(100) Sc4AsTe3 surface (I4/mmm), 5.7 Å thick film; DFT (r2SCAN); mean distance to the nearest neighbour: 2.792 Å; distance between the film's outermost nuclei: 3.751 Å; shortest distance between two atoms: 2.627 Å